Computed values

Sn replacing Bi (Sn_{Bi}) in BiF5 (space group I4/m) was studied in r2SCAN+rVV10 with HSE06 band edges, where its (-/0) CTL above the VBM equals 2.81 eV and its (-/0) CTL below the CBM equals 1.31 eV.